DFT results

Compound  Space group  Method  Result
Rb2Rh(IO3)6  R-3  DFT (r2SCAN)  cell volume per atom 16.0 A^3/atom
NaLi2RhCl6  R3  DFT (r2SCAN)  Rh–Cl nearest-neighbor distance 2.34 Å; Li–Cl nearest-neighbor distance 2.48 Å; Na–Cl nearest-neighbor distance 2.69 Å